First-principles data

Calculations on the reaction H* + H* → H2(g) (recombinative desorption) at two bonded surface atoms (In-H and N-H) on otherwise bare InN(10-10) (1.61 nm² supercell) with RPBE//r2SCAN+rVV10 (remark: r2SCAN+rVV10 missed its lab check on barriers) yield an activation barrier of 2.35 eV and a reverse barrier (from the adsorbed products) of 0.69 eV. Calculations on Al(111) with one top-layer Al atom replaced by Pd with rev-vdW-DF2 (remark: this method missed its lab check on pure metals) yield a substitution energy (Pd taken from solid Pd, Al returned to solid Al) of -1.42 eV and a segregation energy (from the like site 4.7 Å deep, negative if this site is favored) of 0.03 eV. Calculations on a K-for-Al substitution (KAl) in ordered In0.125Al0.875N (No. 8) (ordered compound, not a random alloy, Wyckoff site 2a, 4 × N at d_avg = 1.91 Å) with HSE06 (remark: a lower state may be missing; a further charge may be stable) yield a highest stable charge of 1 e and a lowest stable charge of -2 e. Calculations on an O atom (bonded to 1 In and 2 Ga; 3.16 Å from the defect) at interstitial H (charge +1; as a hydroxyl; nearest metals Ga at 2.4 Å, Ga at 2.5 Å, Ga at 2.9 Å, In at 3.0 Å and Ga at 3.1 Å) in In-Ga-O in the amorphous phase (In:Ga at. ratio 1:5) with r2SCAN (remark: such values missed their lab check; a learned potential made the glass; includes a lasting rearrangement of the glass) yield a quadrupole coupling C_Q of ¹⁷O of 4.69 MHz and a field-gradient asymmetry η of 0.71. With r2SCAN+rVV10, we obtain for polar orthorhombic (Pca21) HfO2 with Ti on 6.25% of the cation sites (lattice-matched to the polar phase's (001) plane under +1% biaxial strain, own minimum-energy orientation, cation disorder from a single Hf30Ti2O64 SQS) (remark: not checked against measurements) a shortest edge of the pseudocubic cell of 4.977 Å, a middle edge of the pseudocubic cell of 5.048 Å and a longest edge of the pseudocubic cell of 5.274 Å. With ωB97M-V//ωB97X-D3(BJ), we obtain for the gas-phase conversion of Rh(CH3O)F5 to Rh(CH3O)2F4 via protonolysis by CH3OH with release of HF (remark: this method missed its lab check on transition metals' reaction enthalpies; spin-contaminated; a ground state's spin is unsure) a reaction enthalpy at 298 K of -122.6 kJ/mol, a Gibbs energy of reaction at 100 °C and 1 bar of -111.6 kJ/mol, a Gibbs energy of reaction at 200 °C and 1 bar of -109.0 kJ/mol, a Gibbs energy of reaction at 300 °C and 1 bar of -106.6 kJ/mol and a Gibbs energy of reaction at 400 °C and 1 bar of -104.4 kJ/mol. With PBEsol ΔSCF on r2SCAN+rVV10 geometries, we obtain for a surface P atom (bonded to H and 3 In; 0.4 Å below the adsorbate-free surface's top heavy atom) beside the adsorbed product of the step H2S → SH* + H* (H2S dissociates at a bond to H) on bare InP(110) (coverage 0.68 per nm²) (remark: its lab check passed, but had no case like this; the product may have lower forms) a core-level P 2p3/2 binding energy (from the vacuum level of the adsorbate-free surface, calibrated to one measured line) of 134.13 eV and a core-level P 2p3/2 binding-energy shift (relative to the substrate's own line) of 0.62 eV. With harmonic transition-state theory on optB88-vdW//rev-vdW-DF2, we obtain for the reaction Rh(MeCp)* + O* → Rh* + cyclo[C(CH3)(O)CHCHCHCH]* on Rh(100) (remark: the same calculation in rev-vdW-DF2 missed its lab check on barriers; the saddle is only one stage's, and another may be higher; DFT didn't follow the whole path) a log10 of the backward rate constant in s⁻¹ (300 °C, per site at unit coverages) of 3.3. Calculations on a complex of a La-for-Hf substitution and a La-for-Hf substitution (LaHf–LaHf) in HfSiO4 (No. 141) (charge 0, spin 1, about C1 symmetry, nucleus: La with 8 O at 2.26 to 2.48 Å, part of the defect, 4.83 Å from the atom with the most spin) with HSE06 (remark: the defect's images may have set the spin's place; the isotropic part lacks core polarization) yield a principal ¹³⁹La hyperfine value (smallest in size) of -14.8 MHz, a principal ¹³⁹La hyperfine value (middle in size) of -29.0 MHz and a principal ¹³⁹La hyperfine value (largest in size) of 37.2 MHz. Calculations on the gas-phase conversion of SiH2I2 to SiH2ISCH3 via protonolysis by CH3SH with release of HI with transition-state theory with Eckart tunneling on PW6B95-D3(BJ)//ωB97X-D3(BJ) (remark: the same calculation in ωB97M-V missed its lab check on rates; part of the path wasn't followed, so the barrier may be higher) yield a log10 of the rate constant in cm³ molecule⁻¹ s⁻¹ (100 °C, high-pressure limit) of -23.6, a log10 of the rate constant in cm³ molecule⁻¹ s⁻¹ (200 °C, high-pressure limit) of -21.7, a log10 of the rate constant in cm³ molecule⁻¹ s⁻¹ (300 °C, high-pressure limit) of -20.4 and a log10 of the rate constant in cm³ molecule⁻¹ s⁻¹ (400 °C, high-pressure limit) of -19.4. With r2SCAN on r2SCAN+rVV10 geometries, we obtain for one He atom in glassy Sc2O3 (remark: not checked against measurements; a learned potential made the glass; in some cells a lower path may be missing) a barrier to permeation (highest point of the easiest path through the glass, relative to the free gas, median over 5 cells) of 1.74 eV and a barrier to diffusion (highest point of the easiest path through the glass, relative to the lowest site, median over 5 cells) of 1.16 eV. Calculations on one Ar atom in amorphous TiSi2O6 (at one cell's bottleneck, in a ring of 3 Ti, 4 Si and 7 O atoms, centred 2.19 Å from the nearest atom of the undisturbed glass, closest contact Ar to O 2.59 Å) with rev-vdW-DF2 on r2SCAN+rVV10 geometries (remark: not checked against measurements; a learned potential made the glass) yield a barrier to permeation (highest point of the easiest path through the glass, relative to the free gas) of 1.60 eV.